rock-salt YSb (Fm-3m), (001) surface, 15.3 Å film | r2SCAN+rVV10 | γ_surf: 0.73 J m⁻²
Rh2PtIn (100) (#139), 8.0 Å film | r²SCAN | γ_surf: 1.75 J m⁻²
HfIrSn (110) (#216), 8.9 Å film | PBEsol | γ_surf: 1.72 J m⁻²
VW (110) (#227), 8.7 Å film | AM05 (remark: doubtful: it includes the strain energy of another functional's geometry) | γ_surf: 3.37 J m⁻²